| Compound | System | Theory | Shortest bond from adsorbate Al to surface Ni [Å] | Shortest bond from adsorbate Al to surface Al [Å] | Shortest bond from adsorbate C to surface Al [Å] | Longest Al-C bond length within the adsorbate [Å] |
|---|---|---|---|---|---|---|
| adsorbed Al(CH3)3 on a NiAl(110) surface terminated by aluminum and nickel and already carrying 2.4 acetylacetonate ligands per square nanometer | 1.64 nm² cell, acac: acetylacetonate | rev-vdW-DF2 | 2.46 | 2.82 | 2.17 | 2.25 |